Computed values

1. non-crystalline SiOCN with 11 atom % H (represented by Si₄₀O₄₀N₁₈C₁₀H₁₄), one Xe atom, static, min.-energy site, 1 cell, d(center–nearest atom) = 2.84 Å in pristine glass, min. contact d(Xe···H) = 2.87 Å: r2SCAN+rVV10 (remark: the glass is a bond-switching model) Bader charge on Xe 0.03 e, maximum displacement d_max of any glass atom 0.15 Å, E_strain (glass) 0.01 eV
2. amorphous InGaZnO4 of low density (5.53 g/cm³), In atom (neighbours O at 2.04, 2.17, 2.28, 2.45 and 2.47 Å; nearest metal Zn at 2.80 Å; 2.12 Å from the defect) with the most spin in its sphere at an O vacancy holding one H (charge 0; as H on metal; the missing O was bonded to 1 In and 2 Zn; nearest metals Zn at 1.3 Å, Zn at 2.1 Å, In at 2.1 Å, Ga at 3.1 Å and Zn at 3.7 Å): LAK on r2SCAN geometries (remark: a learned potential made the glass; it may ionize in a larger cell; this form is never the stable one in HSE06) site-projected s spin magnetisation (PAW sphere) 0.135 electrons, np↑ − np↓ within the atomic PAW sphere 0.067 electrons, local d spin magnetization in the PAW sphere 0.002 electrons
3. Ir(111)-(2×2) with 0.25 ML of O in fcc sites, C atom (bonded to 3 H and O) of intact adsorbed MeOH, at a coverage of 0.98/nm²: r2SCAN ΔSCF on r2SCAN+rVV10 geometries C 1s binding energy (referenced to the Fermi level, calibrated to one measured line) 286.03 eV
4. layered hexagonal polymorph of AlN (kept unbuckled) containing 4.17% hafnium in its cation sublattice and 4.17% carbon in its anion sublattice, zero stress, one Al₄₆Hf₂C₂N₄₆ special quasirandom structure (SQS): HSE06 on r2SCAN+rVV10 geometries (remark: not checked against measurements) valence-band-edge shift from the wurtzite phase, referenced to the anions 0.83 eV, LUMO level relative to the wurtzite phase's LUMO, aligned at the anions 0.46 eV
5. Al(N(CH₃)₂)F(ad) dissociation to AlF(ad) + N(CH₃)₂(ad) over Al₃Ta(110) with Al termination: rev-vdW-DF2 aluminum-nitrogen distance in the activated complex (bond being broken) 2.82 Å, magnitude of the TS imaginary frequency with the slab atoms held fixed 190 1/cm, Bader charge on the adsorbate in the transition state (net) -0.75 e, ΔZPE‡ (forward) -0.04 eV
6. the gas-phase dissociative electron attachment e⁻ + Al(GeH3)Cl2 → AlCl2 + GeH3⁻: ωB97M-V//ωB97X-D3(BJ) (remark: not checked against measurements) thermodynamic threshold energy at 0 K 1.34 eV
7. F₂ adsorption complex on Si₀.₅Ge₀.₅(100)-(2x1) at an chlorine coverage of one atom per dimer atom, adsorbed without dissociation, 0.82/nm²: HSE06-D3//r2SCAN+rVV10 (remark: not checked against measurements; one random arrangement of the alloy; at best metastable, as a reacted form is lower in r2SCAN+rVV10) adsorption energy, negative when adsorption is favourable -0.03 eV
8. Sn-doped polar orthorhombic HfO₂ (Pca2₁) with Sn on 6.25% of cation sites, (001) growth plane, -2% biaxial strain, disorder represented by a single quasi-random Hf₃₀Sn₂O₆₄ supercell: r2SCAN+rVV10 (remark: not checked against measurements) a lattice parameter 5.130 Å, b 4.915 Å, c-axis length 5.111 Å
9. GaN(0001), with three Cl for every four top Ga atoms, one impact of a neutral 25 eV Ne atom, incidence ⊥ surface, Cl 1.42 Å off the incident axis at height 1.8 Å, Ga 0.16 Å off it at depth 0.1 Å, slab T = 0 K, depth from the top host atom (+ below, − above): r2SCAN molecular dynamics (remark: one trajectory, not a mean) ΔE_pot at 28.7 fs 7.22 eV, ΔE_pot at 33.6 fs 10.25 eV, ΔE_pot at 44.5 fs 13.01 eV, ΔE_pot at 68.6 fs 10.33 eV, ΔE_pot at 91.6 fs 10.28 eV, ΔE_pot at 105.5 fs 10.57 eV
10. Rh(acac)3 adsorbed on Si-terminated MnP-type RhSi(011) (axes b < a < c) precovered with 2.5 N(CH3)2 per nm², 1.58 nm² cell, acac: acetylacetonate: optB88-vdW//rev-vdW-DF2 (remark: the same calculation in rev-vdW-DF2 missed its lab check on clean surfaces) surface binding energy of the adsorbate, Eb (negative if bound) -1.50 eV
11. the reaction cyclo[C(CHCH3)CHCHCHCH]* → cyclo[C(CHCH3)CCHCHCH]* + H* on Ni/Si-terminated NiSi(111): harmonic transition-state theory on rev-vdW-DF2 (remark: this method missed its lab check on barriers; the surface itself rearranges) 200 °C forward rate constant, log10(k/s⁻¹) -3.3, 300 °C forward rate constant, log10(k/s⁻¹) -0.7, 400 °C forward rate constant, log10(k/s⁻¹) 1.2, log10 kb (s⁻¹ per site, unit coverages) at 300 °C -3.5, log₁₀ of the surface reaction probability per collision from the gas phase at 300 °C -0.1
12. the gas-phase dissociative ionization e⁻ + SnCl2I2 → SnClI2 + Cl⁺ + 2 e⁻: ωB97M-V//ωB97X-D3(BJ) (remark: not checked against measurements) thermodynamic threshold energy at 0 K 16.44 eV
13. Si₃H₈(ad) + Cl(ad) → SiH₃SiH₂SiH₂(ad) + HCl(ad) on TiSi₂(021) (C49 phase, Si termination, a < c < b): harmonic transition-state theory on optB88-vdW//rev-vdW-DF2 (remark: the same calculation in rev-vdW-DF2 missed its lab check on barriers) log10 kb (s⁻¹ per site, unit coverages) at 300 °C 3.6
14. clean W(110), ordered monolayer of the alkyne C20H38 (R-C≡CH → RCC* + ½ H2, R = octadecyl): r2SCAN+rVV10 on rev-vdW-DF2 geometries (remark: this kind of calculation missed its lab check) optimal packing density among 3.54, 4.04 and 4.72 (lowest energy per molecule) 3.54 molecules/nm²
15. dimethylaluminium chloride adsorbed on adsorbate-free InAs(110), adsorbed without dissociation, 0.64/nm²: HSE06-D3//r2SCAN+rVV10 (remark: the same calculation in r2SCAN+rVV10 missed its lab check; counts from the monomer, though the vapour can be largely dimers) adsorption energy, negative when adsorption is favourable -1.83 eV
16. CuAu-ordered GaAlAs2 (P-4m2), Pb on Al's site, an ordered alloy, with the pure elements as reservoirs: r2SCAN with HSE06 band edges (remark: not checked against measurements) E_form (EF at midgap) 2.01 eV, defect charge state q (EF at midgap) 1 e
17. LaCl₃ surface with (101̄0) orientation, reaction La* + pyridine(g) → La(py)* (py = pyridine) at a top La atom (originally bonded to 8 Cl), cell area 1.96 nm²: rev-vdW-DF2//r2SCAN+rVV10 (remark: not checked against measurements) ligand-uptake reaction energy -1.20 eV
18. CH₃CH₂OH* dissociation to CH₃CH₂O* + H* on Br/Mo(110) with 5.3 Br atoms/nm², A = 1.12 nm²: r2SCAN+rVV10//rev-vdW-DF2 (remark: not checked against measurements; the layer rearranges into a higher form than its reference, and a lower one may exist) ΔrE for separately adsorbed species -1.39 eV
19. α-cristobalite SiO₂(101) surface with 2.4 OSi(CH3)3 and 2.4 OH groups per nm², C atom (in a molecule with no bond to the surface; bonded to 2 O and C) of intact adsorbed acetic acid, at a coverage of 0.61/nm²: r2SCAN ΔSCF on r2SCAN+rVV10 geometries (remark: not checked against measurements; one of several forms of this termination; at best metastable, as a reacted form is lower; less sure, as electrons probably drifted into a level that the hole pulls down) C 1s XPS chemical shift referenced to the C atom bonded to C and 2 O in the free AcOH molecule -1.04 eV, final-state contribution to the C 1s core-level shift relative to C bonded to 2 O and C in gas-phase AcOH -1.22 eV
20. beta-Si₃N₄ (P6₃/m), substitutional germanium on the nitrogen site, lowest-energy structure taken separately for each charge: DD-r2SCAN (remark: not checked against measurements) relaxation volume in charge state -1 with the Fermi level at the valence band maximum 12.5 Å3, relaxation volume at charge -1, Fermi level at the bottom of the conduction band 10.3 Å3, dE_f/dε_∥ ((001) biaxial strain, tension positive, charge state -1, EF = E_VBM) -279 meV/%, strain derivative of the defect formation energy for uniaxial stress along [100] (tensile strain positive), charge state -1, EF at the VBM, minimum over defect orientations -242 meV/%, max ∂E_form/∂ε for [100] uniaxial stress, tension positive, maximum taken over orientations, charge state q = -1, εF = VBM 124 meV/%
21. BaAu (Pnma), relaxed using the r2SCAN functional, b the shortest axis and a the longest: r2SCAN meta-GGA ballistic-limit conductance per cross-sectional area, current crossing the (111) plane 0.305 ×10¹⁵ S/m²
22. NbIrSi (Pnma), r2SCAN cell and atomic positions, with c > a > b: r2SCAN + Boltzmann transport with a constant mean free path (remark: this method missed its lab check; the bands' parts of the mean Hall coefficient nearly cancel, so unequal scattering could change even its sign) apparent carrier concentration from the magnitude of the mean Hall coefficient at 295 K 1.88 ×10²² cm⁻³, μ_Hall/ℓ (T = 295 K, MFP ℓ in nm) 0.710 cm²/(V s)
23. polar o-Hf₀.₅Zr₀.₅O₂ with 6.25% of the cations replaced by Y and 1.56% of the O sites left vacant as compensation, coherent with the (001) plane of the polar phase at 0% biaxial strain, in its own most stable orientation, one SQS supercell (Hf₁₅Zr₁₅Y₂O₆₃): r2SCAN meta-GGA (remark: not checked against measurements) energy difference from the polar Pca2_1 film, E − E_film(Pca2_1) 0.0 meV per formula unit
24. dissociation of adsorbed CH₃C(CH₂)N into CH₂C(CH₂)N* and H* on Si-terminated NiSi₂(111): RPBE//rev-vdW-DF2 energy barrier for the surface reaction from the adsorbed initial state 1.11 eV
25. the reactant complex of the gas-phase oxidative addition Rh(Me-amd)(CO) + H2O → RhH(Me-amd)(OH)(CO), singlet; Me-amd: N,N'-dimethylacetamidinate: ωB97X-D3(BJ) distance between the O and H atoms whose bond is broken in the reaction 0.97 Å, Mayer bond order of the O–H bond broken in the reaction 0.96, distance between the Rh and O atoms that become bonded in the reaction 2.19 Å, Mayer bond order of the Rh–O bond formed in the reaction 0.28, distance between the Rh and H atoms that become bonded in the reaction 2.63 Å, Mayer bond order of the Rh–H bond formed in the reaction 0.00
26. neutral Ga–As bond hydrolysis in Ga(OH)₂(H₂O)–AsH₂ (GaAs cluster model) in water, hydrolysis pathway, in pure water, 4 extra water molecules treated explicitly: ωB97M-V/SMD//B3LYP-D4 (remark: this method missed its lab check; includes the metal's uptake of water; the metal may hold too few waters) electronic energy of the reactant complex relative to the isolated reactants -72.3 kJ mol⁻¹, electronic energy of the first transition state relative to the separated reactants (H transfer) 18.8 kJ/mol, electronic energy of the intermediate relative to the separated reactants (with the bond whole and no new group other than water on the metal) -30.4 kJ/mol, electronic energy of the second transition state (Ga–As bond breaking) with respect to the isolated reactants -34.0 kJ mol⁻¹, electronic energy of the post-reaction complex with respect to the separated reactants -48.7 kJ mol⁻¹
27. reaction [Ru(C₃H₄N₂)(H₂O)₅]³⁺ + C₃H₄N₂ ⇌ [Ru(C₃H₄N₂)₂(H₂O)₄]³⁺ + H₂O in aqueous solution, ligand, in any protonation state: pyrazole: r2SCAN-D4/SMD//B3LYP-D4 with no outer waters (remark: the same calculation in ωB97M-V/SMD missed its lab check; the method's mean absolute error on like measurements is 8.8 log units) log10 of the stability constant at 25 °C 9.1
28. surface-hydroxylated m-HfO₂(1̄11) (2.3 OH_t and 2.3 OH_br per nm²), surface Hf atom (bonded to 6 O, and to O and C of the adsorbate; 1.6 Å below the adsorbate-free surface's top heavy atom) beside intact adsorbed CO2, at a coverage of 0.76/nm²: HSE06 ΔSCF on r2SCAN+rVV10 geometries (remark: its lab check passed, but had no case like this; its calibration, in a metal, may not carry over; at best metastable, as a reacted form is lower; less sure for a transition metal in a compound) Hf 4f7/2 XPS binding energy referred to the vacuum level of the surface before adsorption and calibrated to a single measured peak 21.67 eV
29. clean Si₀.₇₅Ge₀.₂₅(001)-(2×1) surface, pseudomorphically strained to Si (−1.0% strain), reaction GeH4(g) → GeH3* + H* (dissociative adsorption; GeH3 goes to the Ge atom and H to the Si atom) at the two atoms of one dimer (bare Si and bare Ge), surface supercell of 2.36 nm²: HSE06-D3(BJ)//r2SCAN+rVV10 (remark: r2SCAN+rVV10 missed its lab check on barriers; one random arrangement of the alloy; other bonds change too; the product isn't quite the equation's) reverse barrier height Eb,rev 2.09 eV
30. reaction IrH(PF₃)₄* → IrH(PF₃)₃* + PF₃* on Si-terminated IrSi(011) (axes b < a < c): rev-vdW-DF2 (remark: this method missed its lab check; no saddle, as the path falls straight to the products) E_max(proposed path) − E(adsorbed reactant) 0.36 eV, maximum energy along the proposed reaction path, relative to the gas-phase reactant -0.59 eV
31. amorphous 1:2:1 indium-gallium-zinc oxide, Ga atom (bonded to 4 O at 1.82 to 1.88 Å), pristine structure from quench run 2: r2SCAN meta-GGA (remark: such values missed their lab check; a learned potential made the glass) nuclear quadrupole coupling constant C_Q of ⁷¹Ga 10.7 MHz, quadrupolar asymmetry parameter ηQ 0.57
32. Ge, interstitial carbon, defect charge +1, spin moment 1 μB, phonon-electron scattering not included: PBEsol (partly with r2SCAN force constants) + T-matrix and Boltzmann transport (remark: the same calculation in r2SCAN missed its lab check on dopants that give free carriers; leaves out scattering by the defect's spin or reorientation; rough, as its electronic state depends on the k-points; the host's gap nearly or wholly closes in this functional; the force constants are rough; sensitive to a small gap between the defect's levels) critical defect concentration for a 10% drop in κL at room temperature 6.9e+18 cm⁻³, critical defect concentration for a 50% drop in κL at room temperature 1.3e+20 cm⁻³